Calculated properties

compound & symmetry & system & functional & bond length N-S (at the defect) [Å] \\
\hline
m-hafnium oxide & - & S–N defect pair (S(O)–N(O)), charge +1, at a 3-fold site of O, C1 symmetry & HSE06 at r²SCAN's lattice & 1.712 \\
2H-tungsten disulfide & #194 & vacancy–N defect pair (V(W)–N(S)), 2H polytype, at the measured lattice, charge 0, Cs symmetry & DFT-HSE06 & 1.794 \\